Relaxed structures from a DFT study of a C vacancy near the interface of SiO2 on the polar faces of 4H-SiC (model 3)

They can include metastable forms and reference structures, such as a clean host or a free molecule. Learned potentials proposed many of the starting structures, and made any amorphous part.

A periodic cell (C90H8O62Si119, charge -1, net moment 1 μB), relaxed in r2SCAN:
279
Lattice="11.0972 0 0 -0.4268 11.089 0 -0.2774 0.1456 26.3739" pbc="T T T"
C 4.961 1.512 0.642
C 7.122 3.755 0.586
C 4.103 4.499 0.592
C 3.267 7.486 0.591
C 10.102 2.957 0.75
C 6.31 6.714 0.742
C 5.519 9.668 0.687
C 0.072 0.032 0.803
C 1.951 2.182 0.777
C 1.14 5.2 0.753
C 9.289 5.968 0.775
C 0.329 8.159 0.804
C 8.505 9.023 0.838
C 2.418 10.397 0.853
Si 6.802 1.855 1.005
Si 3.71 2.748 1.228
Si 0.701 3.469 1.346
Si 8.823 4.218 1.276
Si 5.856 4.965 1.261
Si 2.855 5.736 1.26
Si 8.023 7.225 1.332
Si 5.027 7.957 1.284
Si 4.193 10.883 1.278
Si 9.755 1.171 1.354
Si -0.114 6.442 1.364
Si 2.026 8.651 1.378
Si 10.233 9.438 1.426
Si 7.214 10.323 1.426
Si 1.642 0.537 1.647
C 6.777 1.974 3.088
C 3.74 2.749 3.157
C 0.758 3.484 3.24
C 8.86 4.218 3.19
C 5.874 4.962 3.162
C 2.892 5.72 3.174
C 8.027 7.2 3.225
C 5.024 7.93 3.191
C 4.187 10.878 3.198
C 9.77 1.258 3.274
C -0.092 6.444 3.252
C 2.051 8.654 3.268
C 10.191 9.411 3.305
C 7.191 10.133 3.294
C 1.638 0.531 3.435
Si 5.484 3.216 3.747
Si 6.332 0.291 3.819
Si 8.448 2.483 3.804
Si 2.476 3.988 3.819
Si 10.568 4.718 3.849
Si 7.589 5.456 3.811
Si 4.6 6.198 3.808
Si 6.739 8.415 3.847
Si 3.37 1.035 3.884
Si 0.335 1.781 3.93
Si 1.619 6.93 3.866
Si 9.734 7.681 3.878
Si 3.761 9.158 3.853
Si 8.896 10.636 3.903
Si 0.783 9.873 3.954
C 6.319 0.284 5.735
C 8.45 2.497 5.726
C 5.47 3.233 5.684
C 2.481 3.986 5.731
C 7.594 5.459 5.721
C 4.604 6.199 5.718
C 3.351 1.031 5.776
C 0.348 1.775 5.81
C 10.585 4.722 5.753
C 1.625 6.935 5.765
C 9.733 7.678 5.776
C 6.735 8.406 5.751
C 3.758 9.158 5.758
C 0.779 9.886 5.831
C 8.89 10.629 5.793
Si 6.743 2.007 6.337
Si 8.876 4.224 6.346
Si 5.884 4.961 6.325
Si 1.634 0.54 6.41
Si 9.73 1.273 6.382
Si 3.769 2.76 6.351
Si 0.777 3.502 6.385
Si 2.906 5.706 6.366
Si -0.082 6.447 6.385
Si 8.021 7.181 6.364
Si 5.031 7.917 6.366
Si 2.06 8.654 6.409
Si 10.161 9.398 6.42
Si 7.17 10.133 6.367
Si 4.195 10.881 6.377
C 6.738 2.005 8.232
C 3.755 2.76 8.246
C 8.887 4.234 8.238
C 5.88 4.968 8.227
C 1.625 0.539 8.308
C 9.732 1.268 8.266
C 0.78 3.503 8.28
C 2.901 5.71 8.266
C -0.073 6.46 8.283
C 8.03 7.186 8.256
C 5.025 7.917 8.263
C 2.053 8.66 8.305
C 10.163 9.403 8.315
C 7.171 10.125 8.264
C 4.181 10.876 8.268
Si 7.172 3.738 8.832
Si 8.024 0.768 8.862
Si 5.022 1.522 8.868
Si 2.061 2.271 8.915
Si 10.163 2.991 8.875
Si 4.172 4.475 8.882
Si 1.199 5.227 8.913
Si 9.316 5.964 8.881
Si 6.324 6.695 8.864
Si 3.324 7.423 8.922
Si 0.347 8.181 8.948
Si 8.458 8.9 8.921
Si 5.461 9.642 8.886
Si 2.477 10.387 8.92
Si -0.518 11.134 8.933
C 8.016 0.757 10.741
C 7.176 3.743 10.703
C 6.332 6.701 10.75
C 5.01 1.523 10.76
C 2.061 2.278 10.831
C 10.163 2.982 10.76
C 4.161 4.478 10.783
C 1.192 5.231 10.818
C 9.333 5.971 10.772
C 3.314 7.421 10.839
C 8.469 8.893 10.842
C 5.457 9.637 10.777
C 2.471 10.394 10.82
C -0.526 11.142 10.849
C 0.351 8.198 10.875
Si 6.736 2.01 11.288
Si 8.894 4.235 11.314
Si 5.889 4.973 11.31
Si 1.621 0.549 11.442
Si 9.681 1.282 11.43
Si 0.755 3.505 11.414
Si 8.038 7.147 11.439
Si 5.039 7.906 11.395
Si 7.168 10.127 11.394
Si 4.187 10.88 11.396
Si 3.776 2.769 11.467
Si 2.887 5.691 11.477
Si -0.071 6.468 11.468
Si 2.065 8.685 11.498
Si 10.163 9.427 11.52
C 6.73 1.991 13.102
C 8.92 4.248 13.14
C 5.871 4.98 13.131
C 1.62 0.584 13.329
C 0.724 3.513 13.297
C 5.043 7.875 13.273
C 7.154 10.104 13.274
C 4.205 10.878 13.284
C 9.627 1.293 13.36
C 2.878 5.672 13.443
C -0.048 6.482 13.392
C 8.042 7.103 13.371
C 2.095 8.716 13.439
C 3.806 2.778 13.454
C 10.168 9.455 13.491
Si 6.338 0.329 13.784
Si 0.252 1.791 13.847
Si 3.375 1.021 13.92
Si 8.298 2.647 13.867
Si 5.662 3.295 13.897
Si 10.528 4.754 13.891
Si 7.551 5.259 13.889
Si 4.645 6.133 13.868
Si 6.755 8.345 13.852
Si 2.402 3.911 14.046
Si 1.664 6.991 14.045
Si 9.729 7.676 14.024
Si 3.869 9.155 13.971
Si 8.791 10.657 14.011
Si 0.821 9.989 14.074
C 7.178 3.723 15.119
O 6.457 0.552 15.404
O 3.437 0.85 15.546
O 0.098 1.87 15.461
O 10.232 4.824 15.524
O 4.855 5.931 15.482
H 9.715 7.641 15.508
O 6.72 8.243 15.479
O 4.239 9.134 15.607
O 2.061 3.639 15.685
O 1.782 7.192 15.686
O 1.028 10.243 15.722
O 8.468 10.683 15.65
H 7.182 3.716 16.204
Si 1.021 2.651 16.527
Si 5.562 8.732 16.502
Si 7.117 11.098 16.472
Si 2.412 0.172 16.595
Si 10.525 4.885 17.111
Si 4.716 6.033 17.079
Si 1.871 6.764 17.245
O 1.712 1.448 17.34
O 6.308 9.938 17.291
O 7.904 1.181 17.505
O 0.013 3.431 17.526
O 0.599 5.874 17.521
O 3.183 5.877 17.51
O 5.227 7.516 17.514
O 5.51 4.834 17.791
O 2.746 10.545 17.812
O 9.324 5.499 18.013
O 1.832 7.867 18.427
Si 7.574 1.637 19.001
O 7.025 3.159 19.039
Si 5.722 4.102 19.218
Si 9.603 6.326 19.412
O 10.488 7.701 19.371
Si 2.545 10.574 19.421
O 6.468 0.673 19.708
O 4.452 3.198 19.656
Si 0.886 8.264 19.701
O 1.105 9.88 19.78
O 8.952 1.554 19.851
O 8.135 6.756 19.91
O 3.004 0.988 20.035
O 3.768 9.655 19.962
O 5.983 5.252 20.319
O 10.391 5.28 20.379
O 5.824 7.911 20.442
Si 6.75 6.618 20.724
Si 3.79 2.208 20.771
Si 4.729 8.941 21.049
O 1.316 7.71 21.171
Si 6.205 0.599 21.325
Si 8.94 1.792 21.451
O 4.937 1.525 21.686
O 2.859 3.083 21.75
O 9.204 3.349 21.724
Si 10.27 4.554 21.819
O 5.534 10.154 21.778
O 7.508 1.263 22.006
O 3.793 8.088 22.038
O 2.64 5.718 22.086
O 10.039 0.949 22.25
O 7.117 6.504 22.29
Si 2.404 7.308 22.31
O 0.589 4.087 22.422
Si 2.19 4.262 22.631
O 9.619 5.607 22.83
O 8.603 9.861 23.288
Si 8.225 6.145 23.401
Si 9.769 0.169 23.64
O 1.978 7.658 23.865
O 2.613 4.217 24.207
O 8.696 7.454 24.185
O -0.255 11.094 24.213
O 7.159 2.655 24.326
Si 8.029 8.874 24.433
O 7.613 5.18 24.508
O 6.432 8.726 24.548
O 5.192 4.159 24.562
O 6.261 0.136 24.652
O 4.013 6.423 24.734
O 3.942 9.145 24.693
O 8.859 0.906 24.758
Si 6.708 3.992 25.099
Si 3.846 4.842 25.1
Si 3.144 7.77 25.059
Si 7.314 1.298 25.208
Si 5.349 9.767 25.214
Si 0.807 0.399 25.626
O 1.355 1.97 25.732
O 8.587 9.446 25.821
O 1.734 10.547 25.796
H 4.562 1.596 25.925
H 9.864 3.07 26.026
H 0.805 5.335 26.027
H 6.062 6.877 26.021
H 9.057 6.147 26.059
H 0.043 8.329 26.081

A periodic cell (C90H8O62Si119, charge -1, net moment 1 μB), relaxed in r2SCAN:
279
Lattice="11.0972 0 0 -0.4268 11.089 0 -0.2774 0.1456 26.3739" pbc="T T T"
C 4.118 4.494 0.609
C 3.302 7.488 0.58
C 0.075 0.014 0.672
C 4.981 1.511 0.694
C 1.947 2.176 0.73
C 10.098 2.998 0.683
C 7.107 3.736 0.704
C 1.145 5.206 0.733
C 5.542 9.661 0.736
C 9.281 5.957 0.793
C 6.31 6.706 0.774
C 0.337 8.149 0.788
C 8.509 9.003 0.826
C 2.428 10.392 0.838
Si 9.646 1.151 0.973
Si 3.698 2.744 1.224
Si 2.86 5.737 1.248
Si 6.712 1.925 1.328
Si 0.693 3.471 1.306
Si 8.825 4.217 1.311
Si 5.844 4.968 1.314
Si 8.022 7.218 1.338
Si 5.033 7.953 1.32
Si 4.191 10.873 1.288
Si -0.116 6.438 1.357
Si 2.034 8.645 1.359
Si 10.236 9.441 1.385
Si 7.199 10.311 1.444
Si 1.611 0.532 1.583
C 9.669 1.247 3.11
C 6.684 2.013 3.235
C 3.701 2.753 3.159
C 0.722 3.482 3.205
C 8.834 4.22 3.209
C 5.841 4.972 3.204
C 2.868 5.721 3.169
C -0.112 6.445 3.246
C 8.005 7.207 3.231
C 4.999 7.929 3.214
C 4.155 10.879 3.209
C 2.031 8.653 3.254
C 10.168 9.418 3.273
C 7.149 10.136 3.307
C 1.591 0.531 3.381
Si 0.257 1.769 3.839
Si 8.415 2.48 3.802
Si 5.414 3.245 3.82
Si 2.433 3.986 3.807
Si 10.543 4.718 3.841
Si 7.563 5.463 3.828
Si 4.566 6.205 3.828
Si 6.286 0.287 3.867
Si 3.32 1.039 3.869
Si 1.595 6.933 3.858
Si 9.713 7.689 3.866
Si 6.712 8.417 3.859
Si 3.731 9.16 3.859
Si 0.754 9.876 3.925
Si 8.863 10.649 3.855
C 8.42 2.497 5.724
C 5.418 3.25 5.729
C 2.44 3.99 5.722
C 10.554 4.728 5.744
C 7.562 5.463 5.733
C 4.567 6.205 5.732
C 6.28 0.282 5.761
C 3.308 1.036 5.765
C 0.293 1.773 5.751
C 1.595 6.94 5.759
C 9.705 7.685 5.766
C 6.706 8.407 5.759
C 3.724 9.162 5.761
C 0.748 9.89 5.808
C 8.859 10.638 5.763
Si 6.706 2.014 6.343
Si 8.847 4.227 6.343
Si 5.848 4.974 6.346
Si 1.588 0.546 6.383
Si 9.695 1.274 6.369
Si 3.72 2.765 6.361
Si 0.736 3.497 6.362
Si 2.868 5.708 6.366
Si -0.112 6.453 6.377
Si 7.994 7.186 6.366
Si 4.998 7.923 6.372
Si 2.025 8.659 6.401
Si 10.13 9.407 6.401
Si 7.144 10.136 6.366
Si 4.151 10.885 6.381
C 6.707 2.012 8.235
C 8.857 4.238 8.236
C 5.849 4.978 8.239
C 1.586 0.546 8.29
C 9.702 1.272 8.256
C 3.715 2.764 8.251
C 0.744 3.501 8.265
C 2.867 5.714 8.265
C -0.105 6.464 8.277
C 8.002 7.191 8.257
C 4.994 7.923 8.266
C 2.019 8.665 8.298
C 10.132 9.409 8.301
C 7.144 10.13 8.262
C 4.144 10.883 8.268
Si 7.143 3.745 8.834
Si 10.973 0.049 8.924
Si 7.994 0.774 8.858
Si 4.988 1.53 8.867
Si 2.022 2.273 8.911
Si 10.131 2.994 8.869
Si 4.138 4.481 8.883
Si 1.165 5.227 8.906
Si 9.286 5.968 8.88
Si 6.294 6.704 8.869
Si 3.29 7.429 8.92
Si 0.314 8.186 8.941
Si 8.43 8.906 8.918
Si 5.43 9.649 8.882
Si 2.438 10.395 8.911
C 7.989 0.764 10.736
C 7.149 3.75 10.703
C 4.979 1.53 10.756
C 2.028 2.282 10.828
C 10.134 2.987 10.756
C 4.132 4.484 10.783
C 1.161 5.234 10.814
C 9.305 5.976 10.772
C 6.304 6.71 10.752
C 3.283 7.427 10.836
C 8.442 8.899 10.838
C 5.427 9.645 10.771
C 2.436 10.4 10.812
C 10.541 11.147 10.843
C 0.321 8.203 10.87
Si 6.708 2.017 11.282
Si 8.867 4.241 11.316
Si 5.861 4.98 11.308
Si 1.59 0.554 11.44
Si 9.653 1.288 11.425
Si 0.724 3.51 11.414
Si 8.01 7.153 11.439
Si 5.009 7.915 11.392
Si 7.14 10.133 11.385
Si 4.153 10.886 11.386
Si 3.745 2.775 11.463
Si 2.858 5.697 11.474
Si -0.1 6.472 11.466
Si 2.034 8.692 11.493
Si 10.135 9.432 11.517
C 6.703 1.998 13.095
C 8.896 4.255 13.143
C 5.845 4.986 13.127
C 1.592 0.59 13.329
C 0.696 3.52 13.3
C 5.016 7.883 13.27
C 7.127 10.111 13.262
C 4.172 10.883 13.271
C 9.6 1.3 13.356
C 3.779 2.783 13.448
C 2.855 5.677 13.442
C -0.073 6.489 13.393
C 8.015 7.111 13.372
C 2.068 8.723 13.435
C 10.142 9.462 13.49
Si 6.305 0.331 13.762
Si 0.225 1.797 13.849
Si 6.728 8.355 13.848
Si 3.348 1.028 13.916
Si 8.27 2.653 13.864
Si 5.634 3.3 13.892
Si 10.503 4.763 13.9
Si 7.523 5.265 13.888
Si 4.623 6.141 13.866
Si 2.377 3.916 14.045
Si 1.643 6.997 14.043
Si 9.704 7.685 14.024
Si 3.841 9.163 13.967
Si 8.763 10.664 14.001
Si 0.797 9.995 14.078
C 7.149 3.727 15.114
O 6.405 0.541 15.38
O 3.415 0.862 15.541
O 0.076 1.872 15.465
O 10.212 4.843 15.538
O 4.856 5.948 15.478
H 9.69 7.651 15.508
O 6.693 8.267 15.476
O 4.21 9.149 15.603
O 8.433 10.691 15.636
O 2.041 3.64 15.683
O 1.782 7.194 15.683
O 1.019 10.246 15.728
H 7.155 3.717 16.199
Si 7.078 11.117 16.444
Si 1.004 2.652 16.529
Si 5.536 8.758 16.5
Si 2.404 0.178 16.601
Si 10.525 4.901 17.124
Si 4.725 6.048 17.076
Si 1.889 6.76 17.239
O 1.695 1.45 17.346
O 6.284 9.965 17.288
O 7.851 1.253 17.415
O 0.002 3.439 17.528
O 0.613 5.879 17.524
O 3.193 5.857 17.497
O 5.205 7.541 17.513
O 5.55 4.872 17.792
O 2.761 10.568 17.815
O 9.353 5.523 18.059
O 1.88 7.868 18.418
Si 7.617 1.685 18.933
O 7.098 3.215 19.035
Si 5.782 4.141 19.215
O 10.575 7.687 19.435
Si 2.642 10.574 19.432
Si 9.675 6.319 19.47
O 4.522 3.221 19.649
O 6.53 0.717 19.665
O 9.043 1.54 19.679
Si 0.981 8.247 19.729
O 1.223 9.86 19.84
O 3.895 9.66 19.914
O 8.231 6.754 20.02
O 3.137 0.978 20.076
O 6.04 5.283 20.323
O 10.451 5.244 20.41
O 5.948 7.944 20.47
Si 3.909 2.224 20.785
Si 6.821 6.622 20.784
Si 4.846 8.986 21.036
O 1.443 7.657 21.176
Si 6.345 0.646 21.29
Si 9.177 1.599 21.288
O 5.107 1.605 21.689
O 9.615 3.076 21.698
O 10.246 0.518 21.824
O 2.96 3.081 21.766
Si 10.387 4.47 21.828
O 5.632 10.214 21.762
O 7.712 1.236 21.908
O 3.905 8.155 22.034
O 2.877 5.729 22.088
Si 2.561 7.307 22.305
O 7.119 6.464 22.363
O 0.742 4.232 22.459
Si 2.343 4.299 22.636
O 9.528 5.37 22.831
O 8.86 9.634 23.25
Si 9.662 11.039 23.332
Si 8.213 6.014 23.462
O 2.142 7.65 23.861
O 0.027 10.992 24.022
O 9.232 0.961 24.217
O 2.717 4.233 24.217
O 8.769 7.295 24.255
Si 8.167 8.764 24.426
O 6.559 8.661 24.532
O 5.249 3.982 24.643
O 7.579 5.073 24.574
O 7.372 2.498 24.679
O 4.131 9.142 24.718
O 4.167 6.395 24.763
O 6.341 11.149 24.976
Si 3.951 4.811 25.125
Si 3.3 7.767 25.059
Si 6.755 3.855 25.236
Si 8.02 1.139 25.309
Si 5.555 9.736 25.285
Si 0.893 0.351 25.515
O 1.403 1.938 25.675
O 8.639 9.436 25.806
O 1.818 10.516 25.769
H 4.744 1.624 25.971
H 9.871 3.283 25.965
H 0.813 5.359 26.007
H 9.039 6.121 26.078
H 6.051 6.85 26.054
H 0.06 8.307 26.064

A periodic cell (C90H8O62Si119), relaxed in r2SCAN:
279
Lattice="11.0972 0 0 -0.4268 11.089 0 -0.2774 0.1456 26.3739" pbc="T T T"
C 4.919 1.545 0.637
C 7.087 3.833 0.571
C 4.087 4.51 0.581
C 3.298 7.5 0.594
C 1.124 5.162 0.744
C 6.315 6.742 0.735
C 5.612 9.755 0.703
C 1.921 2.166 0.775
C 10.022 2.857 0.751
C 9.304 5.921 0.764
C 0.37 8.121 0.801
C 8.575 8.925 0.831
C 2.441 10.393 0.842
C -0.342 11.071 0.81
Si 6.68 2.049 1.017
Si 3.664 2.771 1.228
Si 0.66 3.43 1.347
Si 8.811 4.196 1.281
Si 5.821 5.014 1.261
Si 2.845 5.735 1.257
Si 8.045 7.174 1.328
Si 5.059 7.995 1.295
Si 4.207 10.907 1.288
Si 9.754 1.054 1.378
Si -0.105 6.414 1.363
Si 2.052 8.644 1.382
Si 10.28 9.38 1.437
Si 7.385 10.237 1.437
Si 1.653 0.518 1.65
C 6.769 1.971 3.038
C 3.726 2.749 3.15
C 0.743 3.468 3.233
C 8.852 4.207 3.184
C 5.865 4.968 3.154
C 2.886 5.717 3.167
C -0.09 6.429 3.248
C 8.033 7.188 3.219
C 5.032 7.937 3.19
C 4.187 10.88 3.195
C 9.761 1.229 3.266
C 2.058 8.649 3.267
C 10.202 9.39 3.31
C 7.212 10.13 3.284
C 1.639 0.52 3.434
Si 5.465 3.224 3.742
Si 6.333 0.281 3.809
Si 8.448 2.473 3.795
Si 2.463 3.987 3.819
Si 7.584 5.449 3.815
Si 4.593 6.202 3.81
Si 6.746 8.405 3.85
Si 3.366 1.035 3.889
Si 0.334 1.767 3.931
Si 10.564 4.708 3.852
Si 1.618 6.925 3.869
Si 9.739 7.663 3.886
Si 3.763 9.157 3.859
Si 8.912 10.613 3.929
Si 0.79 9.861 3.963
C 6.324 0.28 5.717
C 8.446 2.486 5.71
C 5.469 3.227 5.67
C 2.476 3.982 5.724
C 10.582 4.715 5.749
C 7.592 5.453 5.716
C 4.601 6.196 5.713
C 6.739 8.402 5.744
C 3.35 1.027 5.772
C 0.343 1.766 5.803
C 1.624 6.931 5.763
C 9.735 7.669 5.776
C 3.76 9.155 5.755
C 0.781 9.879 5.832
C 8.895 10.616 5.8
Si 6.741 2.001 6.335
Si 8.873 4.217 6.345
Si 5.882 4.958 6.325
Si 1.633 0.533 6.415
Si 9.729 1.265 6.386
Si 3.765 2.756 6.351
Si 0.774 3.495 6.387
Si 2.904 5.701 6.369
Si -0.081 6.439 6.39
Si 8.023 7.174 6.368
Si 5.032 7.914 6.368
Si 2.061 8.648 6.415
Si 10.166 9.386 6.431
Si 7.172 10.126 6.371
Si 4.196 10.877 6.376
C 6.737 2 8.223
C 3.755 2.756 8.239
C 8.886 4.227 8.231
C 5.879 4.962 8.22
C 1.625 0.535 8.305
C 9.731 1.264 8.262
C 0.779 3.497 8.275
C 2.901 5.706 8.262
C -0.073 6.454 8.281
C 8.03 7.181 8.253
C 5.027 7.912 8.259
C 2.055 8.655 8.304
C 10.164 9.397 8.316
C 7.17 10.121 8.26
C 4.183 10.873 8.261
Si 7.171 3.733 8.831
Si 8.023 0.764 8.864
Si 5.022 1.519 8.868
Si 2.061 2.267 8.917
Si 10.162 2.986 8.877
Si 4.171 4.471 8.883
Si 1.199 5.221 8.915
Si 9.316 5.958 8.882
Si 6.324 6.69 8.865
Si 3.325 7.418 8.925
Si 8.458 8.895 8.925
Si 5.461 9.637 8.888
Si 2.478 10.383 8.921
Si -0.518 11.129 8.936
Si 0.348 8.175 8.954
C 8.016 0.754 10.738
C 7.176 3.739 10.697
C 6.332 6.697 10.746
C 5.01 1.52 10.755
C 2.062 2.275 10.826
C 10.163 2.978 10.757
C 4.162 4.475 10.779
C 1.192 5.228 10.814
C 9.333 5.967 10.768
C 3.315 7.418 10.836
C 8.469 8.889 10.84
C 5.458 9.634 10.774
C 2.472 10.391 10.817
C -0.526 11.139 10.847
C 0.353 8.195 10.873
Si 6.736 2.007 11.288
Si 8.894 4.231 11.314
Si 5.89 4.969 11.31
Si 1.622 0.546 11.443
Si 9.681 1.278 11.431
Si 0.755 3.502 11.414
Si 8.038 7.142 11.44
Si 5.039 7.903 11.396
Si 7.168 10.124 11.396
Si 4.188 10.877 11.398
Si 3.777 2.766 11.468
Si 2.887 5.688 11.478
Si -0.071 6.464 11.469
Si 2.066 8.682 11.499
Si 10.163 9.423 11.523
C 6.731 1.989 13.1
C 8.92 4.245 13.137
C 5.872 4.978 13.128
C 1.621 0.582 13.327
C 0.724 3.51 13.294
C 5.044 7.873 13.27
C 7.155 10.103 13.274
C 4.207 10.876 13.283
C 9.627 1.291 13.358
C 3.807 2.776 13.449
C 2.879 5.67 13.438
C -0.047 6.479 13.389
C 8.043 7.101 13.369
C 2.097 8.714 13.436
C 10.169 9.453 13.489
Si 6.339 0.327 13.787
Si 0.253 1.79 13.847
Si 3.376 1.02 13.919
Si 8.299 2.646 13.867
Si 5.662 3.293 13.896
Si 10.53 4.752 13.889
Si 7.551 5.257 13.888
Si 4.646 6.131 13.866
Si 6.756 8.343 13.852
Si 2.403 3.909 14.045
Si 1.665 6.989 14.045
Si 9.73 7.674 14.024
Si 3.871 9.153 13.972
Si 8.792 10.655 14.013
Si 0.823 9.987 14.075
C 7.179 3.721 15.116
O 6.464 0.555 15.405
O 3.439 0.852 15.543
O 0.097 1.872 15.46
O 10.233 4.825 15.52
O 4.854 5.93 15.479
H 9.715 7.639 15.507
O 6.721 8.241 15.478
O 4.241 9.133 15.605
O 2.061 3.639 15.681
O 1.785 7.192 15.683
O 1.032 10.243 15.72
O 8.471 10.682 15.65
H 7.183 3.715 16.202
Si 1.02 2.653 16.526
Si 5.564 8.73 16.502
Si 7.121 11.096 16.475
Si 2.414 0.175 16.594
Si 10.526 4.891 17.107
Si 4.716 6.031 17.075
Si 1.874 6.766 17.245
O 1.711 1.449 17.337
O 6.309 9.936 17.291
O 7.912 1.173 17.517
O 0.014 3.437 17.524
O 0.597 5.883 17.521
O 3.183 5.875 17.509
O 5.229 7.513 17.512
O 5.513 4.83 17.782
O 2.752 10.552 17.812
O 9.322 5.509 18.003
O 1.84 7.871 18.428
Si 7.577 1.639 19.008
O 7.03 3.162 19.043
Si 5.727 4.108 19.211
Si 9.602 6.344 19.395
O 10.492 7.716 19.366
Si 2.543 10.59 19.418
O 6.469 0.68 19.722
O 4.458 3.208 19.66
Si 0.889 8.277 19.694
O 1.104 9.893 19.775
O 8.946 1.557 19.877
O 8.135 6.78 19.894
O 2.996 1.005 20.033
O 3.766 9.679 19.975
O 5.987 5.267 20.305
O 10.387 5.3 20.369
O 5.819 7.931 20.436
Si 6.748 6.638 20.699
Si 3.785 2.221 20.767
Si 4.73 8.961 21.052
O 1.318 7.732 21.172
Si 6.196 0.613 21.334
Si 8.916 1.827 21.469
O 4.923 1.532 21.694
O 2.859 3.101 21.749
O 9.173 3.389 21.722
Si 10.264 4.573 21.804
O 5.535 10.168 21.796
O 7.488 1.292 22.033
O 2.636 5.738 22.097
O 3.8 8.108 22.052
O 10.015 1.022 22.313
O 7.117 6.526 22.27
Si 2.406 7.33 22.307
O 0.579 4.097 22.409
Si 2.179 4.277 22.618
O 9.627 5.627 22.829
O 8.579 9.905 23.299
Si 8.228 6.168 23.37
Si 9.75 0.201 23.67
O 1.994 7.685 23.873
O 2.594 4.233 24.205
O 8.698 7.47 24.165
O -0.274 11.08 24.225
O 7.184 2.676 24.4
Si 8.039 8.886 24.426
O 5.176 4.157 24.548
O 7.599 5.214 24.486
O 6.442 8.762 24.555
O 6.246 0.189 24.676
O 4.027 6.436 24.735
O 3.961 9.173 24.744
O 8.854 0.901 24.842
Si 6.692 4.043 25.083
Si 3.831 4.855 25.083
Si 3.16 7.785 25.058
Si 5.372 9.803 25.222
Si 7.31 1.309 25.253
Si 0.811 0.377 25.624
O 1.334 1.953 25.733
O 8.615 9.418 25.826
O 1.747 10.542 25.792
H 4.531 1.619 25.919
H 9.805 2.99 26.029
H 0.79 5.308 26.019
H 9.067 6.109 26.047
H 6.061 6.898 26.014
H 0.074 8.304 26.078
